The neutral Y vacancy (VY) in tetragonal yttrium cobalt silicide (YCo2Si2) in I4/mmm (25-atom simulation cell) was studied in r2SCAN meta-GGA, where its mean density of states in a window of roughly ±0.4 eV centred on EF equals 0.487 states/eV per atom.
hexagonal AlGa2N2P in P63mc was studied in HSE06 hybrid DFT, where its mean density of states in a window of roughly ±0.4 eV centred on EF equals 0.028 states/eV per atom.